With rev-vdW-DF2//r2SCAN+rVV10, we obtain for the reaction Hf(NMe2)4 → C8H23HfN4* + H* (by C-H scission; Hf(NMe2)4 = tetrakis(dimethylamido)hafnium) at a full inhibitor layer of (diethylamino)trimethylsilane (bound by SiMe3(NEt2) → SiC7H18N* + ½ H2; 1.9 per nm²), less one molecule per cell, on clean ruthenium (0001) surface (A = 1.57 nm² per cell) (remark: not checked against measurements; an unconfirmed saddle) a transition-state level, with the zero of energy at the separated reactants of -2.44 eV, a surface reaction barrier starting from the adsorbed state of 0.37 eV and a ΔETS, inhibited minus uninhibited surface, each at its best site of 0.40 eV. With transition-state theory on ωB97M-V//r2SCAN+rVV10, we obtain for the reaction O-[C10H23Si]* + MoO2Cl2 → O-MoOCl2(O[C10H23Si])* at a full inhibitor layer of (dimethylamino)dimethyl(octyl)silane (bound by SiMe2(nOct)(NMe2) + H* → SiC10H23* + C2H7N; 2.7 per nm²), less one molecule per cell, on a-Al₂O₃ with a surface OH coverage of 7.2 per nm² (1.11 nm² surface unit cell, gas-phase pressure of 10 Pa) (remark: not checked against measurements; one patch of a glass that a learned potential made; the slab has a lower form; with estimated vibrations) a log10 k_fwd (k_fwd in s⁻¹, adsorbed reactant) at 400 °C of 3.0.